Simulation summary

1. Sr6ZrO8 [Fm-3m], temperature: 600: Boltzmann equation in PET-MAD, on a structure that the potential relaxed and DFT didn't orientationally averaged κph at T = 600 K from the BTE with MLIP force constants 2.45 W/m·K, MLIP-BTE lattice thermal conductivity κL in the best-conducting direction at 600 K 2.45 W/m·K, LTC in the most thermally resistive direction at 600 K from the phonon Boltzmann equation with MLIP force constants 2.45 W/m·K, lattice thermal conductivity anisotropy ratio κ_max/κ_min at 600 K (BTE, machine-learned potential) 1.00, MLIP-BTE average κ_lat at 600 K with no isotope scattering 2.45 W/m·K, average phonon broadening relative to mode frequency at 600 K from the BTE with a machine-learning force field 7.02 %